Calculated properties

free-standing wurtzite (P6_3mc) AlN(10-10) slab with 6 cation layers, 2×1 lateral supercell (A = 31 Å²), top and bottom surfaces each carrying 3 H2O by r2SCAN+rVV10 (remark: not checked against measurements; some molecules are loosely bound and turn easily; sensitive to the arrangement of H) → magnitude of the vacuum-level step across the film 0.00 eV, ΔIP vs. bare film (bulk VBM reference, mean of both surfaces) 0.21 eV
the intermediate in the aqueous oxidation of the Si-Si bond of SiH2(OH)-Si(GeH3)3 (a cluster model of SiGe) by peracetic acid, 3 further explicit waters, etchant at 1 mol/L, multistep oxidation; at this point: adduct by B3LYP-D4/C-PCM → Si–Si(leaving group) distance 2.384 Å
the gas-phase dissociative ionization e⁻ + Zn(allyl)Me → Zn(allyl)⁺ + CH3 + 2 e⁻ by PBE0-D3(BJ)//ωB97X-D3(BJ) (remark: not checked against measurements) → minimum energy thermochemically required for the reaction at 0 K 9.87 eV
gas-phase reaction AsH2(SMe) → AsH + MeSH by ωB97M(2)//PBE0-D3(BJ) (remark: not checked against measurements; the products need a change of spin) → one-step activation enthalpy at 298 K 182.1 kJ/mol
HF-mediated Si–Ge bond scission in the SiGe model cluster SiHF2-GeH3 in water, 3 additional explicit H₂O, etchant at 1 mol L⁻¹, associative reaction path by r2SCAN-D4/SMD//B3LYP-D4 (remark: this method missed its lab check; ωB97M-V's barriers for Ge and SiGe are far above those from measured etch rates) → Δ‡G at 25 °C (greatest increase from the reactants or any preceding local minimum) 56.5 kJ/mol, log10 k (Eyring, per bond, k in s⁻¹, 25 °C, 1 M etchant) 2.9
the gas-phase dissociation SiBr(OMe)⁻ → SiBr + OCH3⁻ by ωB97M-V//ωB97X-D3(BJ) (remark: not checked against measurements) → energy change on dissociation at 0 K 3.81 eV
first transition state in the aqueous cleavage of the In-O bond of In(OH)2(H2O)-OSi(OH)3 (a cluster model of a silicate of In) by F⁻, 3 further explicit waters, etchant at 1 mol/L, a path on which the metal first binds the new group; at this point: In-F forms by B3LYP-D4/C-PCM → length of the In–O bond to the leaving group 2.054 Å, imaginary frequency (absolute value) 93 cm⁻¹, length of the forming In–F bond 2.897 Å, angle of the bond being formed to the leaving-group bond 82 degrees
wurtzite gallium nitride (P63mc), F incorporated on the N sublattice, spin magnetic moments of 1 and 0 μB in charge states +1 and 0, respectively by r²SCAN (remark: one charge is never the lowest (negative U)) → offset ΔQ of the potential energy curve minima for charge states +1 and 0 5.11 amu^½ Å, maximum displacement of any atom between the q = +1 and q = 0 geometries 0.47 Å